Compound; System; Method; Remark; Result
cyclo[C(CH₃)CH₂CH₂CHCH]* on Pt(111); -; RPBE//rev-vdW-DF2; the same calculation in rev-vdW-DF2 missed its lab check; formation energy ΔEf with respect to gaseous CH₄ and H₂ 6.20 eV
amorphous In-Zn oxide (In:Zn = 1:1); "In atom (bonded to 6 O; 3.77 Å from the defect) at interstitial H (charge -1; as H on metal; nearest metals Zn at 1.7 Å, In at 1.8 Å, In at 3.1 Å, Zn at 3.1 Å and In at 3.3 Å)"; r²SCAN; "not checked against measurements; a learned potential made the glass; usually not the lowest form at this charge; includes a lasting rearrangement of the glass; without the cell's charged background, about 0.2 eV higher per unit of positive charge; with the core hole its sign may differ"; "In 1s binding energy shift in the initial-state approximation, relative to the In mean in the pristine film -0.11 eV; initial-state indium 1s core-electron binding energy minus that of the same atom without the defect 0.00 eV"
InGaZnO₄ quenched into the amorphous state at 270 K ps⁻¹; "Zn atom (bonded to 4 O; 2.70 Å from the defect) at interstitial H (charge -1; as a hydroxyl; nearest metals Zn at 2.4 Å, Ga at 2.4 Å, Ga at 2.5 Å, In at 2.7 Å and Zn at 2.7 Å)"; LAK on r2SCAN geometries; "such values missed their lab check; a learned potential made the glass; the structure isn't a minimum in HSE06; it may ionize in a larger cell; metals trap two of the electrons, and in HSE06 such forms are almost never as stable as charge +1"; nuclear quadrupole coupling constant C_Q of ⁶⁷Zn 15.6 MHz
silicon at the Σ5 (001) twist grain boundary in face-centered cubic iridium; one solute atom per 0.74 nm²; GGA-PBEsol; only its sign in r2SCAN was checked against measurements; ΔW_sep per solute atom (Rice-Wang), as-cleaved solute site, negative for embrittlement -0.27 eV
rearranged form of bare β-Ga2O3(010), after replacing 0.7 O per nm² by S; reaction O(surface) + 1/2 S2(g) → S(surface) + 1/2 O2(g), 1.37 nm² cell; rev-vdW-DF2//r2SCAN+rVV10; not checked against measurements; ΔEr averaged over coverage from 0 to this value 0.38 eV
dissociation of OsBr₄ into OsBr₃ and Br in the gas phase; -; ωB97M-V//ωB97X-D3(BJ); "not checked against measurements; a ground state's spin is unsure"; bond dissociation energy at 0 K 2.37 eV
ferroelectric t-BaTiO₃(001) (P4mm) between (001)-oriented silver plates with no voltage across them; 17 cation planes thick, ending in BaO, fcc Ag strained to fit the film, abrupt single-domain model; RPBE on r2SCAN+rVV10 geometries; "the same calculation in HSE06 missed its lab check; sensitive to the k-mesh"; "n-type Schottky barrier with polarisation pointing away from the interface 1.13 eV; conduction-band offset from the electrode Fermi level (P toward the interface) 0.38 eV; hole injection barrier at the electrode from which the polarization points away 0.75 eV; EF − EV at the interface that the polarisation points towards 1.51 eV"
gas-phase reaction Ru(EtCp)Et(CO)2 → Ru(EtCp)(CO)2 + Et; -; a collision-limit estimate on CCSD(T)//PBE0-D3(BJ); not checked against measurements; "log10 k∞ (s⁻¹), upper bound, 200 °C -4.9; log10 k∞ (s⁻¹), upper bound, 300 °C -0.5; log10 k∞ (s⁻¹), upper bound, 400 °C 2.6"
amorphous HfO2 with 6.7 OH per nm²; "reaction [I]* + Hf(NMe2)4 → NMe2* + [I]Hf(NMe2)3 (Hf(NMe2)4 = tetrakis(dimethylamido)hafnium) at a full inhibitor layer of iodoethane (bound by EtI → C2H5* + I*; 1.7 per nm²), less one molecule per cell,, 1.19 nm² cell"; HSE06-D3(BJ)//r2SCAN+rVV10; "not checked against measurements; one patch of a glass that a learned potential made; other bonds change too; the separated products may be too high"; net reaction energy with reactants and products at infinite separation -0.53 eV
β-Si₃N₄(0001) with surface group densities of 6.0 nm⁻² (OH) and 6.0 nm⁻² (NH); "reaction O-[C4H12NSi]* + MoO2Cl2 → O-MoOCl2(O[C4H12NSi])* at a full inhibitor layer of bis(dimethylamino)dimethylsilane (bound by SiMe2(NMe2)2 + H* → SiC4H12N* + C2H7N; 2.0 per nm²), 1.50 nm² cell"; r2SCAN+rVV10; "not checked against measurements; the slab has a lower form"; final-state energy with products adsorbed, relative to reactants at infinite separation -0.48 eV
a-SiO₂ in the dried state (surface concentration of free OH: 1.4/nm²) with Si sites that are strained and exposed; reaction O-H* + AsH3 → O-AsH2* + H2, 1.45 nm² cell, gas at 10 Pa; transition-state theory on r2SCAN+rVV10; "this method missed its lab check on sticking probabilities; one patch of a glass that a learned potential made; the slab has a lower form; with estimated vibrations"; "log₁₀ of the Arrhenius prefactor for the surface reaction starting from the adsorbed state, in s⁻¹, at 250 °C 12.4; log10 of the forward rate constant from the adsorbed state (s⁻¹) at 250 °C -11.8"
bromine-terminated silicon (100) in the 2×1 reconstruction (one Br at each end of every dimer); one impact of a neutral 35 eV Ar atom, incident along the normal, aimed at a point 0.1 Å from the highest Si atom, on a line that passes 0.77 Å from Br 2.1 Å above the top and 0.10 Å from Si at the top, slab at 0 K, depths below the host's highest atom, negative above it; r2SCAN molecular dynamics; one trajectory, not a mean; "E_kin of the projectile at 1 fs 35.02 eV; E_kin of the projectile at 6 fs 34.97 eV; E_kin of the projectile at 11 fs 34.28 eV; E_kin of the projectile at 16.2 fs 29.75 eV; E_kin of the projectile at 22.2 fs 13.74 eV; E_kin of the projectile at 23.8 fs 10.49 eV"